First-principles data

We ran r2SCAN+rVV10 on Na₆BaBr₈ (Fm3̄m) and found that its electron density-of-states effective mass is 0.34 m_e, its electron effective density of states (Nc) at 300 K is 4.9e+18 cm⁻³, its energy separation to the next conduction band is 0.92 eV, its effective mass of a hole (m*_h) is 3.6 m_e, its density of states effective mass of holes is 13 m_e and its N_v at 300 K is 1.1e+21 cm⁻³. When Nb₂WMn (P4/mmm) is calculated with r2SCAN meta-GGA, the plasma energy is 5.43 eV, the Fermi-surface rms average of v_F is 5.63 ×10⁵ m/s, the bulk resistivity × electron mean free path is 10.2 ×10⁻¹⁶ Ω m², the minimum plasma frequency is 5.08 eV, the maximum plasma frequency is 6.07 eV and the ρ × λ (best axis) is 8.38 ×10⁻¹⁶ Ω m². When Mg₈Pt₂Sn (C2/m) is calculated with r2SCAN meta-GGA, the 5d-projected local density of states at the Fermi level per eV per platinum atom is 0.11, the 5s-projected local density of states at the Fermi level per eV per tin atom is 0.037 and the 5p-projected local density of states at the Fermi level per eV per tin atom is 0.47. When PdO₂ (R3̄m) is calculated with r2SCAN+rVV10, the nearest-neighbour bond length d(Pd–O) is 2.01 Å. We ran r2SCAN meta-GGA on UMoO6 (P21/c) and found that its bulk elastic modulus is 18 GPa. When Ac2P3N7 (C2/c) is calculated with r2SCAN with spin–orbit coupling, the magnitude of the valence-band spin splitting is 0.00 meV, the k-linear spin-splitting coefficient of the valence band is 0.00 eV Å, the conduction-band spin splitting is 0.00 meV and the spin-splitting coefficient α for conduction electrons is 0.00 eV Å. We ran r2SCAN meta-GGA on CaZrFe₄Si₄ (P4/mmm) and found that its Curie–Weiss θ is 1490 K. We ran HSE06 hybrid DFT on In2TeSe (I41/amd) and found that its theoretical VBM–CBM gap is 0.00 eV. We ran r2SCAN meta-GGA on Cu(O₂)(SeO₃) (P2₁2₁2₁) and found that its ΔH_f is -0.47 eV per atom. When Pt₅Cu₄Zn (P4/mmm) is calculated with r2SCAN meta-GGA, the 5d-projected local density of states at the Fermi level per eV per platinum atom is 0.57, the 3d-projected local density of states at the Fermi level per eV per copper atom is 0.35 and the 3d-projected local density of states at the Fermi level per eV per zinc atom is 0.010. When La₃NiIn₅ (P6̄2m) is calculated with r2SCAN meta-GGA, the σ_abs/V for a small spherical nanoparticle in water at λ = 400–700 nm is 15 μm²/μm³ and the σ_abs/V for a small spherical nanoparticle in water at λ = 700–1350 nm is 4.4 μm²/μm³. When Sn4SbAsSe2 (P2/m) is calculated with r2SCAN+rVV10, the average atomic basin volume of tin from Bader analysis is 23.3 Å3, the average atomic basin volume of antimony from Bader analysis is 30.8 Å3, the average atomic basin volume of arsenic from Bader analysis is 27.3 Å3 and the average atomic basin volume of selenium from Bader analysis is 28.9 Å3. We ran r2SCAN shifted to the HSE06 gap on SrCaMgF₆ (P3̄1c) and found that its ordinary index n_o at 589 nm (E ⊥ c) is 1.41 and its refractive index along the c axis at 589 nm is 1.39. When InHCl (I4/mmm) is calculated with r2SCAN+rVV10, the electron density-of-states effective mass is 3.0 m_e, the electron effective density of states (Nc) at 300 K is 1.3e+20 cm⁻³, the energy separation to the next conduction band is 0.10 eV, the effective mass of a hole (m*_h) is 1.7 m_e, the density of states effective mass of holes is 5.8 m_e and the N_v at 300 K is 3.5e+20 cm⁻³. We ran HSE06 hybrid DFT on BaFeIrO₆ (P312) and found that its theoretical minimum direct energy gap is 0.87 eV. We ran r2SCAN meta-GGA on Ce₃Hf₂ZrP₆ (C2/m) and found that its saturation magnetic polarisation J_s is 0.12 T and its spin polarization at the Fermi level is 44 %. When CsRb₂BAs₂ (C2/c) is calculated with r2SCAN+rVV10, the nearest-neighbour bond length d(B–As) is 1.87 Å, the nearest-neighbour bond length d(Rb–B) is 3.25 Å and the nearest-neighbour bond length d(Cs–B) is 3.53 Å. We ran r2SCAN meta-GGA on Pd₄AuIn₃ (P4/mmm) and found that its nearest-neighbour bond length d(Pd–In) is 2.78 Å and its nearest-neighbour bond length d(Pd–Au) is 2.83 Å. When UCoGe (P6₃/mmc) is calculated with r2SCAN meta-GGA, the shear modulus G is 51.5 GPa, the Young's modulus E is 133 GPa, the Poisson's ratio σ is 0.29, the density ρ is 11.4 g/cm³, the bulk modulus B is 106 GPa and the A_U is 0.34. We ran r2SCAN meta-GGA on CaAuIn (P6̄2m) (remark: metallic, and in good metals electrons carry most of the heat) and found that its Pugh's ductility index (B/G) is 2.75, its longitudinal elastic wave velocity (v_l) is 3.38 km s⁻¹, its shear wave velocity is 1.68 km s⁻¹, its average sound velocity is 1.88 km s⁻¹, its Debye temperature θ_D is 195 K and its minimum lattice thermal conductivity κ_min is 0.45 W/(m·K). We ran r2SCAN+rVV10 on C₂₂H₃₄MnN₆O₁₂ (P1̄) and found that its m_e* is 7.50 m_e. When ScAu₄Al₃ (R3̄m) is calculated with r2SCAN meta-GGA, the L* value is 83, the CIELAB a* (+ red, − green) is -1, the b* (CIELAB color) is 2 and the CIELAB chroma C* is 3. When KH₇C₃O₃ (C2/m) is calculated with r2SCAN+rVV10, the main component V_zz of the EFG tensor at K is -1.37 ×10²¹ V/m², the (V_xx − V_yy)/V_zz at the K site is 0.42, the K quadrupolar coupling constant C_Q (absolute value) is 2.00 MHz and the highest nuclear quadrupole resonance frequency of potassium is 1.03 MHz. When AgPoF6 (Fm-3m) is calculated with r2SCAN meta-GGA, the 4d-projected local density of states at the Fermi level per eV per silver atom is 0.63, the 6p-projected local density of states at the Fermi level per eV per polonium atom is 0.025 and the 2p-projected local density of states at the Fermi level per eV per fluorine atom is 0.094. We ran r2SCAN meta-GGA on W₂CrIr₉ (P4/mmm) and found that its main component V_zz of the EFG tensor at W is 0.24 ×10²¹ V/m², its (V_xx − V_yy)/V_zz at the W site is 0.00, its main component V_zz of the EFG tensor at Cr is 0.86 ×10²¹ V/m², its (V_xx − V_yy)/V_zz at the Cr site is 0.00, its Cr quadrupolar coupling constant C_Q (absolute value) is 3.12 MHz and its highest nuclear quadrupole resonance frequency of chromium is 1.56 MHz. We ran r2SCAN meta-GGA on Ti₃Mn₃SiAs₂ (P6̄2m) and found that its As 4s orbital occupancy per atom is 1.5, its occupied As 4s band center relative to the Fermi level is -12.70 eV, its As 4p orbital occupancy per atom is 4.0 and its occupied As 4p band center relative to the Fermi level is -4.83 eV. We ran r2SCAN shifted to the HSE06 gap on MgAs₂O₄ (P4₂/mbc) and found that its direct absorption edge (α = 1 μm⁻¹) is 4.40 eV, its theoretical E_onset − E_g is 0.24 eV, its direct absorption edge (α = 10 μm⁻¹) is 4.81 eV, its α_dir(589 nm) is 0.00 per μm and its theoretical maximum power conversion efficiency of a 0.5 μm thick solar cell from direct absorption is 0.0 %. We ran r2SCAN meta-GGA on trigonal TmH₃ and found that its ΔH_f is -0.73 eV per atom. We ran r2SCAN+rVV10 shifted to the HSE06 gap on C₁₈H₃₀CdN₄O₆S₂ (P1̄) and found that its refractive index at 589 nm in a direction 29° from the a axis is 1.59, its n(589 nm) at 17° from the b axis is 1.78 and its n (λ = 589 nm, E at 50° to c) is 1.84. We ran r2SCAN+rVV10 on Rb2LiPuBr6 (P21/c) and found that its abs(m_spin) on Pu (SOC) is 4.63 μB and its total spin magnetic moment with spin-orbit coupling is 4.86 μB per formula unit. When LaMo2B6 (Immm) is calculated with r2SCAN meta-GGA, the Mo quadrupolar coupling constant C_Q (absolute value) is 4.59 MHz and the highest nuclear quadrupole resonance frequency of molybdenum is 1.32 MHz. We ran r2SCAN+rVV10 on C₈H₁₂Cl₂N₂O₂ (P1̄) and found that its m_e* is 6.00 m_e.